two-atom system of uncharged C and Sb in free space, lowest electronic state found, relative to the separated-atom limit | scalar-relativistic PBE0 (remark: not checked against measurements) | V(r = 1.8 Å) -3.274 eV
two-atom system of uncharged H and Ar in free space, lowest electronic state found, relative to the separated-atom limit | scalar-relativistic MP2 (remark: not checked against measurements) | V(r = 0.05 Å) 3726.9 eV | V(r = 0.07 Å) 2390.8 eV | V(r = 0.1 Å) 1433.1 eV | V(r = 0.125 Å) 1013.7 eV | V(r = 0.15 Å) 753.3 eV | V(r = 0.2 Å) 462.9 eV
two-atom system of uncharged Be and Os in free space, lowest electronic state found, relative to the separated-atom limit | scalar-relativistic ωB97M-V (remark: not checked against measurements; lacks spin-orbit coupling, which matters here) | V(r = 1.3 Å) 8.008 eV | V(r = 1.4 Å) 4.102 eV | V(r = 1.5 Å) 1.627 eV | V(r = 1.6 Å) 0.108 eV | V(r = 1.8 Å) -1.181 eV
two-atom system of uncharged Al and Bi in free space, lowest electronic state found, relative to the separated-atom limit | scalar-relativistic PBE0 (remark: not checked against measurements) | V(r = 0.25 Å) 10110.0 eV | V(r = 0.3 Å) 6509.0 eV | V(r = 0.35 Å) 4407.2 eV | V(r = 0.4 Å) 3088.5 eV | V(r = 0.45 Å) 2210.9 eV | V(r = 0.5 Å) 1614.0 eV
two-atom system of uncharged C and Pd in free space, lowest electronic state found, relative to the separated-atom limit | scalar-relativistic Hartree-Fock (remark: not checked against measurements) | V(r = 1 Å) 31.33 eV | V(r = 1.1 Å) 17.55 eV | V(r = 1.2 Å) 9.629 eV | V(r = 1.3 Å) 5.038 eV | V(r = 1.4 Å) 2.405 eV | V(r = 1.5 Å) 0.914 eV
two-atom system of uncharged N and Os in free space, lowest electronic state found, relative to the separated-atom limit | scalar-relativistic r2SCAN (remark: not checked against measurements) | V(r = 0.2 Å) 8347.9 eV | V(r = 0.25 Å) 5118.1 eV | V(r = 0.3 Å) 3332.4 eV | V(r = 0.35 Å) 2232.4 eV | V(r = 0.4 Å) 1538.9 eV | V(r = 0.45 Å) 1092.8 eV
two-atom system of uncharged Pd and Ta in free space, lowest electronic state found, relative to the separated-atom limit | scalar-relativistic CCSD(T) (remark: not checked against measurements) | V(r = 0.9 Å) 382.7 eV | V(r = 1 Å) 229.6 eV
two-atom system of uncharged K and Mo in free space, lowest electronic state found, relative to the separated-atom limit | scalar-relativistic Hartree-Fock (remark: not checked against measurements) | V(r = 0.25 Å) 8539.3 eV | V(r = 0.3 Å) 5653.1 eV | V(r = 0.35 Å) 3935.1 eV | V(r = 0.4 Å) 2725.0 eV | V(r = 0.45 Å) 1949.5 eV | V(r = 0.5 Å) 1440.7 eV
two-atom system of uncharged Sb and Os in free space, lowest electronic state found, relative to the separated-atom limit | scalar-relativistic LDA (remark: not checked against measurements; lacks spin-orbit coupling, which matters here) | V(r = 1.1 Å) 190.9 eV | V(r = 1.2 Å) 122.6 eV | V(r = 1.3 Å) 78.69 eV | V(r = 1.4 Å) 49.54 eV | V(r = 1.5 Å) 30.71 eV | V(r = 1.6 Å) 17.87 eV
two-atom system of uncharged Y and Os in free space, lowest electronic state found, relative to the separated-atom limit | scalar-relativistic CCSD(T) (remark: not checked against measurements; lacks spin-orbit coupling, which matters here; less sure, as one determinant describes the pair poorly) | V(r = 2 Å) -2.791 eV
two-atom system of uncharged Cl and Mn in free space, lowest electronic state found, relative to the separated-atom limit | scalar-relativistic CCSD(T) (remark: not checked against measurements) | V(r = 0.2 Å) 8145.3 eV | V(r = 0.25 Å) 5160.9 eV | V(r = 0.3 Å) 3377.8 eV | V(r = 0.35 Å) 2298.9 eV | V(r = 0.4 Å) 1608.6 eV | V(r = 0.45 Å) 1153.8 eV
two-atom system of uncharged N and Ne in free space, lowest electronic state found, relative to the separated-atom limit | scalar-relativistic r2SCAN (remark: not checked against measurements) | V(r = 0.7 Å) 61.30 eV | V(r = 0.8 Å) 36.12 eV | V(r = 0.9 Å) 22.37 eV | V(r = 1 Å) 14.67 eV | V(r = 1.1 Å) 10.21 eV | V(r = 1.2 Å) 7.529 eV
two-atom system of uncharged Sb and Au in free space, lowest electronic state found, relative to the separated-atom limit | scalar-relativistic PBE0 (remark: not checked against measurements) | V(r = 1.5 Å) 35.60 eV | V(r = 1.6 Å) 21.92 eV | V(r = 1.8 Å) 7.174 eV | V(r = 2 Å) 0.988 eV | V(r = 2.2 Å) -1.434 eV | V(r = 2.4 Å) -2.189 eV
single gas-phase pair of neutral Sr atoms, lowest electronic state found, relative to the separated-atom limit | scalar-relativistic CCSD(T) (remark: not checked against measurements) | V(r = 1 Å) 210.5 eV | V(r = 1.1 Å) 146.1 eV | V(r = 1.2 Å) 102.8 eV | V(r = 1.3 Å) 72.51 eV | V(r = 1.4 Å) 52.12 eV | V(r = 1.5 Å) 38.07 eV
two-atom system of uncharged He and Co in free space, lowest electronic state found, relative to the separated-atom limit | scalar-relativistic MP2 (remark: not checked against measurements; less sure, as one determinant describes the pair poorly) | V(r = 1.8 Å) 0.443 eV
two-atom system of uncharged Fe and Cd in free space, lowest electronic state found, relative to the separated-atom limit | scalar-relativistic Hartree-Fock (remark: not checked against measurements) | V(r = 1.3 Å) 46.14 eV | V(r = 1.4 Å) 31.34 eV | V(r = 1.5 Å) 21.70 eV | V(r = 1.6 Å) 15.31 eV | V(r = 1.8 Å) 7.720 eV | V(r = 2 Å) 4.116 eV